Simulation summary

HSE06 (partly with r2SCAN force constants) + T-matrix and Boltzmann transport predicts that Se replacing C (Se_C) in 4H-silicon carbide (4H phase, 1×10²⁰ cm⁻³ defects on C h sites, charge state +2, without free-carrier scattering) (remark: the same calculation in r2SCAN missed its lab check on dopants that give free carriers; the defect's scattering is probably a little low) has an average phonon-defect scattering rate at 2 THz of 0.59 ns⁻¹, an average phonon-defect scattering rate at 3 THz of 4.4 ns⁻¹, an average phonon-defect scattering rate at 4 THz of 32 ns⁻¹, an average phonon-defect scattering rate at 6 THz of 280 ns⁻¹, an average phonon-defect scattering rate at 8 THz of 97 ns⁻¹ and an average phonon-defect scattering rate at 12 THz of 100 ns⁻¹.
r2SCAN + T-matrix and Boltzmann transport gives an interstitial Al atom (Al_i) in cubic diamond (carbon) (charge state +2, 1 unpaired electron, free-carrier scattering neglected, defect concentration 1 × 10²⁰ cm⁻³) (remark: this method missed its lab check on dopants that give free carriers; leaves out scattering by the defect's spin or reorientation) an average phonon-defect scattering rate at 4 THz of 1.0 ns⁻¹, an average phonon-defect scattering rate at 6 THz of 7.5 ns⁻¹, an average phonon-defect scattering rate at 8 THz of 61 ns⁻¹, an average phonon-defect scattering rate at 12 THz of 270 ns⁻¹, an average phonon-defect scattering rate at 16 THz of 200 ns⁻¹ and an average phonon-defect scattering rate at 24 THz of 200 ns⁻¹.